PtNi₃GeSi₃ (space group R3, #146), Al incorporated on the Ge sublattice (Al_Ge), 1 in 4
functional: DFT (PBEsol)
remark: doubtful: the average over energy may be far from the value at the Fermi level itself, and can even change the other way
density of states within about 0.4 eV of the Fermi level: 0.384 states/eV per atom

KTlSe₃(110) surface (space group Cmc2₁, #36), 6.0 Å film
functional: TASK
ionization potential: 4.30 eV

laitakarite (Bi4Se3) (space group R-3m), Na substituting for Bi (6-fold site), 1 in 16
functional: r²SCAN+D3(BJ)-ATM+SOC
substitution energy: -1.70 eV

SiC₂N₄ (space group Pn-3m, #224)
functional: PBE0
theoretical widest gap near the Fermi level: 6.305 eV
theoretical gap between filled and empty levels: 6.305 eV